DFT results

[r2SCAN] CaPtO3 (space group Pnma), at 300 K: force from third-order IFCs as % of that from second-order IFCs at classical thermal displacements = 16, percentage of the inverse lifetime of heat-carrying phonons due to four-phonon collisions = 23, wave-like tunneling share of κL in percent = 9
[r2SCAN] CoNa6Se4 (space group P6_3mc), T = 300 K: a-axis κph within one 100 nm crystallite = 0.84 W/(m·K), grain-interior phonon thermal conductivity parallel to b at 100 nm grain size = 0.84 W/(m·K), c-axis κph within one 100 nm crystallite = 0.94 W/(m·K)
[r2SCAN] SnIn2ZnO6 (space group R3): electronic part of the relative permittivity (εel) = 4.37, lattice contribution to the static dielectric constant = 8.97, refractive index = 2.09, refractive index anisotropy (Δn) = 0.051, sub-bandgap reflectance = 0.124, electronic polarizability = 15.2 Å³ per formula unit
[r2SCAN+rVV10 and r2SCAN] WO8P2 (space group C2/m): Raman shift of the strongest line = 1030 cm^-1, area fraction of the most intense Raman line in per cent = 19, Raman scattering efficiency of the most intense mode = 170 ×10⁻⁹ per cm per sr, Raman efficiency summed over all modes = 880 ×10⁻⁹ per cm per sr, average electronic contribution to the dielectric constant = 3.39
[r2SCAN] Sr2NH (strontium nitride hydride) (space group R-3m): u_rms,∥c(Sr, 298 K) = 0.094 Å, rms displacement of Sr perpendicular to c at 298 K = 0.090 Å, u_rms,∥c(N, 298 K) = 0.110 Å, rms displacement of N perpendicular to c at 298 K = 0.091 Å, u_rms,∥c(H, 298 K) = 0.172 Å, rms displacement of H perpendicular to c at 298 K = 0.191 Å
[r2SCAN] olivine-type ScLiGeO4: mean vibrational wavenumber of the Li sublattice = 294 cm^-1, mean vibrational wavenumber of the Sc sublattice = 284 cm^-1, mean vibrational wavenumber of the Ge sublattice = 296 cm^-1, mean vibrational wavenumber of the O sublattice = 454 cm^-1
[r2SCAN+rVV10 and r2SCAN] AlGaZnTe3Se (space group P1) (remark: signs depend on the cell's orientation): piezoelectric charge constant (d11) = -0.7 pC/N, piezoelectric charge constant (d12) = 0.4 pC/N, piezoelectric charge constant (d13) = 0.3 pC/N, piezoelectric charge constant (d14) = -1.6 pC/N, piezoelectric charge constant (d15) = -1.4 pC/N, piezoelectric charge constant (d16) = 0.1 pC/N
[r2SCAN] Fe2AsP3 (space group Pm) (remark: signs depend on the cell's orientation): piezoelectric charge constant (d31) = 0.0 pC/N, piezoelectric charge constant (d32) = -0.3 pC/N, piezoelectric charge constant (d33) = -0.2 pC/N, piezoelectric charge constant (d35) = 0.0 pC/N